Compound, Symmetry, Theory, Result
BaTiPt, P4/nmm, DFT (r2SCAN), Ba 5p orbital occupancy per atom 6.0; centroid of the occupied Ba 5p PDOS (EF = 0) -14.06 eV; Ti 3d orbital occupancy per atom 3.0; centroid of the occupied Ti 3d PDOS (EF = 0) -1.93 eV; Pt 5d orbital occupancy per atom 9.0; centroid of the occupied Pt 5d PDOS (EF = 0) -3.92 eV
ZrHfSi, "Fmmm, no. 69", DFT (r2SCAN), Hf 5d orbital occupancy per atom 3.1; centroid of the occupied Hf 5d PDOS (EF = 0) -1.58 eV; Zr 4d orbital occupancy per atom 3.1; centroid of the occupied Zr 4d PDOS (EF = 0) -1.55 eV; Si 3p orbital occupancy per atom 3.0; centroid of the occupied Si 3p PDOS (EF = 0) -3.08 eV
Ga8Cu4La, "I4/mmm, no. 139", DFT (r2SCAN), Ga 4s orbital occupancy per atom 1.1; centroid of the occupied Ga 4s PDOS (EF = 0) -6.63 eV; Ga 4p orbital occupancy per atom 2.2; centroid of the occupied Ga 4p PDOS (EF = 0) -4.29 eV
Zr2Ti2N3, C2/m, DFT (r2SCAN), Zr 4d orbital occupancy per atom 2.6; centroid of the occupied Zr 4d PDOS (EF = 0) -3.46 eV; Ti 3d orbital occupancy per atom 2.6; centroid of the occupied Ti 3d PDOS (EF = 0) -2.79 eV; N 2p orbital occupancy per atom 4.1; centroid of the occupied N 2p PDOS (EF = 0) -5.36 eV
triclinic TiNaSi2O6, -, r2SCAN+U, Ti 3d orbital occupancy per atom 2.1; centroid of the occupied Ti 3d PDOS (E_VBM = 0) -3.29 eV; Si 3p orbital occupancy per atom 0.9; centroid of the occupied Si 3p PDOS (E_VBM = 0) -7.13 eV; O 2p orbital occupancy per atom 5.2; centroid of the occupied O 2p PDOS (E_VBM = 0) -5.32 eV
Cu2IrY8, "C2/m, no. 12", DFT (r2SCAN), Y 4d orbital occupancy per atom 2.1; centroid of the occupied Y 4d PDOS (EF = 0) -1.45 eV; Ir 5d orbital occupancy per atom 8.0; centroid of the occupied Ir 5d PDOS (EF = 0) -2.76 eV; Cu 3d orbital occupancy per atom 9.6; centroid of the occupied Cu 3d PDOS (EF = 0) -3.22 eV
Pt12RhSb3, "P4/mmm, no. 123", DFT (r2SCAN), Rh 4d orbital occupancy per atom 8.2; centroid of the occupied Rh 4d PDOS (EF = 0) -2.23 eV; Pt 5d orbital occupancy per atom 9.0; centroid of the occupied Pt 5d PDOS (EF = 0) -3.51 eV; Sb 5s orbital occupancy per atom 1.7; centroid of the occupied Sb 5s PDOS (EF = 0) -10.39 eV
Cu2Mg6La, "P4/mmm, no. 123", DFT (r2SCAN), La 5d orbital occupancy per atom 2.5; centroid of the occupied La 5d PDOS (EF = 0) -1.74 eV; La 4f orbital occupancy per atom 0.1; centroid of the occupied La 4f PDOS (EF = 0) -1.39 eV; Cu 3d orbital occupancy per atom 9.8; centroid of the occupied Cu 3d PDOS (EF = 0) -3.02 eV
pyrochlore erbium stannate, -, DFT (r2SCAN), O 2p orbital occupancy per atom 5.0; centroid of the occupied O 2p PDOS (E_VBM = 0) -2.16 eV
KAu(SO4)2, P-1, DFT (r2SCAN), O 2p orbital occupancy per atom 4.8; centroid of the occupied O 2p PDOS (E_VBM = 0) -3.12 eV
Mn3(BO3)2 (manganese orthoborate), "Pnnm, no. 58", r2SCAN+U, Mn 3d orbital occupancy per atom 5.2; centroid of the occupied Mn 3d PDOS (E_VBM = 0) -2.43 eV; B 2p orbital occupancy per atom 1.0; centroid of the occupied B 2p PDOS (E_VBM = 0) -6.06 eV; O 2p orbital occupancy per atom 5.1; centroid of the occupied O 2p PDOS (E_VBM = 0) -4.35 eV
LaCuSn2, Cmcm, DFT (r2SCAN), Sn 5s orbital occupancy per atom 1.4; centroid of the occupied Sn 5s PDOS (EF = 0) -7.90 eV; Sn 5p orbital occupancy per atom 2.9; centroid of the occupied Sn 5p PDOS (EF = 0) -3.12 eV
Pd4Au3Ge, I4/mmm, DFT (r2SCAN), Pd 4d orbital occupancy per atom 9.4; centroid of the occupied Pd 4d PDOS (EF = 0) -2.81 eV; Au 5d orbital occupancy per atom 9.7; centroid of the occupied Au 5d PDOS (EF = 0) -4.26 eV; Ge 4s orbital occupancy per atom 1.5; centroid of the occupied Ge 4s PDOS (EF = 0) -9.12 eV
CuPt3Ba2Sb4, "P-4m2, no. 115", DFT (r2SCAN), Sb 5s orbital occupancy per atom 1.7; centroid of the occupied Sb 5s PDOS (EF = 0) -9.66 eV; Sb 5p orbital occupancy per atom 3.7; centroid of the occupied Sb 5p PDOS (EF = 0) -3.45 eV
GaZnRh4Fe2, "P4/mmm, no. 123", DFT (r2SCAN), Ga 4s orbital occupancy per atom 1.2; centroid of the occupied Ga 4s PDOS (EF = 0) -7.56 eV; Ga 4p orbital occupancy per atom 2.4; centroid of the occupied Ga 4p PDOS (EF = 0) -4.13 eV
C32H32N6O2, P-1, r2SCAN+rVV10, N 2p orbital occupancy per atom 3.5; centroid of the occupied N 2p PDOS (E_VBM = 0) -4.50 eV
AlRh2La2, "Cmce, no. 64", DFT (r2SCAN), Al 3p orbital occupancy per atom 2.0; centroid of the occupied Al 3p PDOS (EF = 0) -2.55 eV
monoclinic lithium cesium sulfate, -, DFT (r2SCAN), Cs 5p orbital occupancy per atom 6.0; centroid of the occupied Cs 5p PDOS (E_VBM = 0) -5.97 eV; S 3p orbital occupancy per atom 1.2; centroid of the occupied S 3p PDOS (E_VBM = 0) -5.84 eV; O 2p orbital occupancy per atom 5.0; centroid of the occupied O 2p PDOS (E_VBM = 0) -2.48 eV
CaSr2Cl6, "P42/mnm, no. 136", r2SCAN+rVV10, Cl 3p orbital occupancy per atom 5.8; centroid of the occupied Cl 3p PDOS (E_VBM = 0) -1.06 eV
Al7Ag2Ba3, "R-3m, no. 166", DFT (r2SCAN), Ba 5p orbital occupancy per atom 5.9; centroid of the occupied Ba 5p PDOS (EF = 0) -13.43 eV; Ag 4d orbital occupancy per atom 9.8; centroid of the occupied Ag 4d PDOS (EF = 0) -5.36 eV; Al 3p orbital occupancy per atom 2.5; centroid of the occupied Al 3p PDOS (EF = 0) -2.45 eV
ErHoK2Te4, "P2/m, no. 10", r2SCAN+rVV10, Te 5p orbital occupancy per atom 4.8; centroid of the occupied Te 5p PDOS (E_VBM = 0) -1.80 eV
AlGa3In4Sr2, "P-4m2, no. 115", DFT (r2SCAN), In 5s orbital occupancy per atom 1.1; centroid of the occupied In 5s PDOS (EF = 0) -6.13 eV; In 5p orbital occupancy per atom 2.2; centroid of the occupied In 5p PDOS (EF = 0) -3.38 eV; Ga 4s orbital occupancy per atom 1.1; centroid of the occupied Ga 4s PDOS (EF = 0) -6.59 eV
Sr3Ca4Sn4, Immm, DFT (r2SCAN), Sn 5s orbital occupancy per atom 1.7; centroid of the occupied Sn 5s PDOS (E_VBM = 0) -6.82 eV; Sn 5p orbital occupancy per atom 4.3; centroid of the occupied Sn 5p PDOS (E_VBM = 0) -1.37 eV
La6Si2Te3Se, C2/m, r2SCAN+rVV10, Te 5s orbital occupancy per atom 1.6; centroid of the occupied Te 5s PDOS (EF = 0) -11.78 eV; Te 5p orbital occupancy per atom 4.4; centroid of the occupied Te 5p PDOS (EF = 0) -3.50 eV; Se 4p orbital occupancy per atom 4.5; centroid of the occupied Se 4p PDOS (EF = 0) -4.19 eV
RhFe3Mo6N2, "P21, no. 4", DFT (r2SCAN), Mo 4d orbital occupancy per atom 5.1; centroid of the occupied Mo 4d PDOS (EF = 0) -3.00 eV; Fe 3d orbital occupancy per atom 6.6; centroid of the occupied Fe 3d PDOS (EF = 0) -2.93 eV; Rh 4d orbital occupancy per atom 8.2; centroid of the occupied Rh 4d PDOS (EF = 0) -3.16 eV
C7H13Cl2N3O2, "P21, no. 4", r2SCAN+rVV10, N 2p orbital occupancy per atom 3.7; centroid of the occupied N 2p PDOS (E_VBM = 0) -6.56 eV; Cl 3p orbital occupancy per atom 5.7; centroid of the occupied Cl 3p PDOS (E_VBM = 0) -0.52 eV
UEuTe4, "Imm2, no. 44", r2SCAN+rVV10, Te 5s orbital occupancy per atom 1.7; centroid of the occupied Te 5s PDOS (EF = 0) -10.73 eV; Te 5p orbital occupancy per atom 4.2; centroid of the occupied Te 5p PDOS (EF = 0) -2.34 eV
LiVS2, P-3m1, DFT (r2SCAN), V 3d orbital occupancy per atom 3.7; centroid of the occupied V 3d PDOS (EF = 0) -2.16 eV; S 3p orbital occupancy per atom 4.9; centroid of the occupied S 3p PDOS (EF = 0) -3.47 eV
Mg2Ni3In3, P63/mcm, DFT (r2SCAN), Ni 3d orbital occupancy per atom 9.1; centroid of the occupied Ni 3d PDOS (EF = 0) -1.60 eV; In 5s orbital occupancy per atom 1.3; centroid of the occupied In 5s PDOS (EF = 0) -5.77 eV; In 5p orbital occupancy per atom 2.5; centroid of the occupied In 5p PDOS (EF = 0) -3.28 eV
C14H18O2, "P-1, no. 2", r2SCAN+rVV10, C 2p orbital occupancy per atom 2.9; centroid of the occupied C 2p PDOS (E_VBM = 0) -4.67 eV; H 1s orbital occupancy per atom 0.7; centroid of the occupied H 1s PDOS (E_VBM = 0) -5.01 eV; O 2p orbital occupancy per atom 4.6; centroid of the occupied O 2p PDOS (E_VBM = 0) -3.43 eV
Al2Cu2Ni, "C2/c, no. 15", DFT (r2SCAN), Ni 3d orbital occupancy per atom 9.0; centroid of the occupied Ni 3d PDOS (EF = 0) -2.12 eV; Cu 3d orbital occupancy per atom 9.7; centroid of the occupied Cu 3d PDOS (EF = 0) -3.80 eV; Al 3p orbital occupancy per atom 2.6; centroid of the occupied Al 3p PDOS (EF = 0) -4.38 eV
AlNiAtO6, "P42nm, no. 102", r2SCAN+U, Ni 3d orbital occupancy per atom 8.1; centroid of the occupied Ni 3d PDOS (E_VBM = 0) -2.32 eV; Al 3p orbital occupancy per atom 0.6; centroid of the occupied Al 3p PDOS (E_VBM = 0) -4.33 eV; At 6p orbital occupancy per atom 1.6; centroid of the occupied At 6p PDOS (E_VBM = 0) -6.20 eV